| Compound | Symmetry | Case | Theory | Remark | Density of states within about 0.2 eV of the Fermi level [states/eV per atom] |
|---|---|---|---|---|---|
| orthorhombic Ti2Pt3Ni3 | Pmmm | under uniaxial strain of +1% in the [010] direction | PBEsol | doubtful: the average over energy may be far from the value at the Fermi level itself, and can even change the other way | 0.336 |